Simulation summary

We ran r2SCAN+rVV10 on Cs2Pt2In intermetallic (space group P-3m1, trigonal) and found that its density is 6.00 g/cc, its E_hull (compound itself excluded from the hull) is 4 meV atom⁻¹, its crystal binding energy relative to isolated atoms is 3.60 eV atom⁻¹ and its DOS(EF) is 0.47 per eV per atom.
When Nb2FeNiSi2 (niobium iron nickel silicide) (space group Pmc2_1, orthorhombic) is calculated with r²SCAN, the density is 7.29 g/cc, the E_hull (compound itself excluded from the hull) is 9 meV atom⁻¹, the crystal binding energy relative to isolated atoms is 5.90 eV atom⁻¹ and the DOS(EF) is 0.29 per eV per atom.
We ran r²SCAN on half-Heusler HfIrAs (space group F-43m) and found that its density is 13.10 g/cc, its E_hull (compound itself excluded from the hull) is -53 meV atom⁻¹ and its crystal binding energy relative to isolated atoms is 6.48 eV atom⁻¹.
When Ca7AgCu6O12Cl4 (space group P1, triclinic) is calculated with r2SCAN+rVV10, the density is 4.48 g/cc, the E_hull (compound itself excluded from the hull) is 95 meV atom⁻¹, the crystal binding energy relative to isolated atoms is 4.71 eV atom⁻¹ and the DOS(EF) is 0.13 per eV per atom.
We ran r²SCAN on NaYZn(SO4)3 (space group R3c, rhombohedral) and found that its density is 3.00 g/cc, its E_hull (compound itself excluded from the hull) is 33 meV atom⁻¹ and its crystal binding energy relative to isolated atoms is 4.74 eV atom⁻¹.
When TaMoS3 (tantalum molybdenum sulfide) (space group P2_1/m, monoclinic) is calculated with r²SCAN, the density is 7.18 g/cc, the E_hull (compound itself excluded from the hull) is 105 meV atom⁻¹, the crystal binding energy relative to isolated atoms is 5.46 eV atom⁻¹ and the DOS(EF) is 0.35 per eV per atom.
When Hf3TiWC5 (hafnium titanium tungsten carbide) (space group Cm, monoclinic) is calculated with r²SCAN, the density is 11.94 g/cc, the crystal binding energy relative to isolated atoms is 7.80 eV atom⁻¹ and the DOS(EF) is 0.278 per eV per atom.
We ran r2SCAN+rVV10 on TiNb2S6 (titanium niobium sulfide) (space group P6_3/mcm, hexagonal) and found that its density is 4.04 g/cc, its E_hull (compound itself excluded from the hull) is 75 meV atom⁻¹, its crystal binding energy relative to isolated atoms is 5.35 eV atom⁻¹ and its DOS(EF) is 0.33 per eV per atom.
When Cs6Ta3Ni3Cu2Zn2As10 (space group P-4m2) is calculated with r²SCAN, the density is 5.91 g/cc, the E_hull (compound itself excluded from the hull) is 47 meV atom⁻¹, the crystal binding energy relative to isolated atoms is 3.60 eV atom⁻¹ and the DOS(EF) is 0.27 per eV per atom.
When CaLuSi2 (calcium lutetium silicide) (space group P2_1/m, monoclinic) is calculated with r²SCAN, the density is 5.24 g/cc, the E_hull (compound itself excluded from the hull) is 73 meV atom⁻¹, the crystal binding energy relative to isolated atoms is 4.59 eV atom⁻¹ and the DOS(EF) is 0.47 per eV per atom.
When ScTi5N4 (scandium titanium nitride) (space group C2/m, monoclinic) is calculated with r²SCAN, the density is 4.85 g/cc, the E_hull (compound itself excluded from the hull) is 67 meV atom⁻¹, the crystal binding energy relative to isolated atoms is 6.30 eV atom⁻¹ and the DOS(EF) is 0.40 per eV per atom.
We ran r²SCAN on Ni3Sn intermetallic (space group Pmmn, orthorhombic) and found that its density is 9.77 g/cc, its E_hull (compound itself excluded from the hull) is 14 meV atom⁻¹, its crystal binding energy relative to isolated atoms is 4.43 eV atom⁻¹ and its DOS(EF) is 0.57 per eV per atom.